First-principles data

Q: What does DFT-HSE06 give for interstitial H (charge 0; as H on metal; nearest metals Zn at 1.7 Å, In at 2.7 Å, In at 2.7 Å, In at 2.8 Å and In at 3.0 Å) in amorphous In-Ga-Zn oxide (In:Ga:Zn = 4:1:1) (remark: not checked against measurements; a learned potential made the glass)?
A: The negative-U indicator E(q) − [E(q+1) + E(q−1)]/2, positive if this form is never stable, counting only the hydride at -1 is 2.22 eV.

Q: What does G0W0@ωB97X-D3(BJ)//ωB97X-D3(BJ) give for gaseous Ti(NH2)2(NMe2)2 (name: diamidobis(dimethylamido)titanium) (remark: not checked against measurements)?
A: The binding energy of occupied level 1, counted from the highest, with levels of like energy grouped is 8.1 eV, the binding energy of occupied level 2, counted from the highest, with levels of like energy grouped is 8.3 eV, the binding energy of occupied level 3, counted from the highest, with levels of like energy grouped is 8.8 eV, the binding energy of occupied level 4, counted from the highest, with levels of like energy grouped is 9.4 eV, the binding energy of occupied level 5, counted from the highest, with levels of like energy grouped is 11.1 eV and the binding energy of occupied level 6, counted from the highest, with levels of like energy grouped is 12.1 eV.

Task: estimate the DFT-HSE06 result for a pair made of a Zn substitutional and the C interstitial in diamond cubic silicon (μ_tot(q = +1) = 1 μB, μ_tot(q = 0) = 0 μB) (remark: it has rearranged away from the named sites; the same atoms are lower as another defect; such barriers missed their lab check, and real ones can be far lower).
Answer: activation barrier for capture of an electron at charge +1, Marcus model 0.26 eV, hole capture barrier Eb (classical, CCD, initial charge state q = 0) 0.02 eV and Marcus activation energy for hole capture by the defect in charge state 0 0.01 eV

Task: estimate the LC-ωPBE-D3(BJ)/SMD//B3LYP-D4 result for the hydrolysis of the Si–F bond in Si(SiH3)3–F (a cluster model of halogen-etched silicon) in aqueous solution (pure water, 4 explicit water molecules added, via the associative pathway) (remark: this method missed its lab check).
Answer: activation free energy at 25 °C (largest rise from the reactants or any earlier minimum) 72.7 kJ mol⁻¹ and log10 of the reaction rate per bond in 1/s from the Eyring equation for pure water at 25 °C 0.1

Task: estimate the PBEsol on HSE06 geometries result for F on O's site next to Ga on Sn's site in rutile SnO2 (P42/mnm) (charge +1, spin 1/2, about Cs symmetry, nucleus: Sn with 6 O at 2.05 to 2.10 Å, 4.71 Å from the atom with the most spin, mean of 2 alike).
Answer: net spin within the atom's Voronoi cell -0.001 electrons

Q: What does DFT-HSE06 give for In replacing Hf near the interface of an amorphous HfO2 layer on amorphous InGaZn4O7 (0.6 Å from interface 2 in a-HfO2, coordinated by 7 O) (remark: one site in one model)?
A: The net magnetic moment (spin only) in charge state +1 is 0.00 μB, the shortest bond length of the In atom, to O, charge state +1 is 2.081 Å and the IAO charge of the In atom, charge state +1 is 1.14 e.

Task: estimate the ωB97M-V/C-PCM//B3LYP-D4 result for the aqueous cleavage of the Si-O bond of SiF3-OSi(OH)3 (a cluster model of SiO2) by HF2⁻ (6 further explicit waters, etchant at 1 mol/L, an alternative to the lowest path found, associative path) (remark: this method missed its lab check; rough, as a constrained structure stands in for a saddle).
Answer: activation free energy at 25 °C (largest rise from the reactants or any earlier minimum) 34.1 kJ mol⁻¹

Task: estimate the r²SCAN+rVV10 result for anatase TiO2 (101) (bulk I41/amd, free-standing slab, 6 cation layers) (2×1 cell, bare, 2 Al and 1 V_O per 39 Å² cell with Al substituted for Ti, dopants in the middle layers) (remark: not checked against measurements).
Answer: solution energy (taking up corundum and giving off rutile TiO2) 0.912 eV per Al and magnitude of the doping-induced change in the vacuum-level step 0.17 eV

Q: What does PBEsol (partly with r²SCAN force constants) + T-matrix give for a Cr substitutional in cubic diamond (carbon) (neutral defect with 2 unpaired electrons) (remark: not checked against measurements; leaves out scattering by the defect's spin or reorientation; from a small supercell, whose images affect the defect strongly)?
A: The frequency of the lowest phonon-scattering resonance, sharp or broad, determined from scattering phase shifts is 6.8 THz.

Q: What does LAK on r²SCAN geometries give for an O atom (bonded to 2 Ga and 2 Zn; 2.45 Å from the defect) at an O vacancy (charge +2; the missing O was bonded to 4 Ga; nearest metals Ga at 2.0 Å, Ga at 2.1 Å, Ga at 2.3 Å, Ga at 2.4 Å and Ga at 3.6 Å) in amorphous Ga-Zn oxide (Ga:Zn = 5:1) (remark: such values missed their lab check; a learned potential made the glass; the sign means little, as η is near 1)?
A: The ¹⁷O quadrupole coupling C_Q (eQV_zz/h) is 3.61 MHz.

Q: What does HSE06 on r²SCAN geometries give for an H atom (of a hydroxyl; nearest O at 0.964 and 2.70 Å; its O has Ga at 1.98 Å (which has 6 O), In at 2.23 Å (7 O)) at interstitial H (charge -1; as a hydroxyl; nearest metals Ga at 2.6 Å, In at 2.7 Å, Ga at 2.8 Å, Ga at 3.1 Å and Ga at 3.2 Å) in amorphous In-Ga oxide (In:Ga = 1:5) (remark: such values missed their lab check, which had only other elements; a learned potential made the glass; metals trap two of the electrons, and in HSE06 such forms are almost never as stable as charge +1; includes a lasting rearrangement of the glass)?
A: The C_Q (e²qQ/h) of ²H is 0.310 MHz and the asymmetry parameter η of the electric field gradient tensor is 0.05.

Task: estimate the RPBE on r²SCAN geometries result for antimony impurity atoms dissolved in cubic niobium (Im-3m, cubic) (remark: the same calculation in r2SCAN missed its lab check on differences between solutes).
Answer: activation energy for vacancy-mediated diffusion at equilibrium, referenced to the most stable site 2.97 eV

Q: What does transition-state theory on PBEsol with r²SCAN+rVV10's prefactor give for a lone rhodium adatom on a hexagonal BN monolayer (remark: the same calculation in r2SCAN+rVV10 missed its lab check on barriers; only a scale, as the barrier is under 3 kT)?
A: The Γ_hop per path in the easiest direction at 100 °C is 1e+11 s⁻¹, the Γ_hop per path in the easiest direction at 250 °C is 2.1e+11 s⁻¹ and the Γ_hop per path in the easiest direction at 400 °C is 3.1e+11 s⁻¹.

Q: What does r²SCAN on r²SCAN+rVV10 geometries give for reacted Si(OEt)4 (split into C6H15O3Si (on Hf and O) and C2H5O (on Hf)) on clean (001)-oriented monoclinic HfO2 surface (adsorbed at an areal density of 0.95/nm²) (remark: the surface is metastable, as it has a lower form; other products may be lower)?
A: The change in vacuum level on adsorption (after minus before) is -1.59 eV.

Q: What does DFT-r2SCAN give for a pair made of an As dopant on a Si site and a Cl dopant on a C site in 4H-silicon carbide (hexagonal-site C plus hexagonal-site Si, spin moment 0 μB at q = 0, 1 μB at q = -1) (remark: a lower electronic state was found; depends on the cell's size; one charge would lose its carrier to a band; such values missed their lab check)?
A: The reorganisation energy λ for q = 0, starting at the q = -1 equilibrium geometry is 0.57 eV, the S (q = 0, from the q = -1 geometry) is 10, the energy of the effective phonon mode at charge 0, 1D configuration coordinate for the 0/-1 transition is 52 meV, the reorganisation energy λ for q = -1, starting at the q = 0 equilibrium geometry is 0.42 eV, the S (q = -1, from the q = 0 geometry) is 8.0 and the energy of the effective phonon mode at charge -1, 1D configuration coordinate for the 0/-1 transition is 45 meV.

Task: estimate the optB88-vdW on rev-vdW-DF2 geometries result for an ordered monolayer of the amine C4H11N (R-NH2 → RNH2*, R = butyl) on bare Rh(111) substrate (molecules packed at 4.6 per nm², 2 to a cell) (remark: this kind of calculation missed its lab check; such changes were mostly too negative; noisy by about 0.05 eV).
Answer: overlayer-induced change in work function ΔW -3.12 eV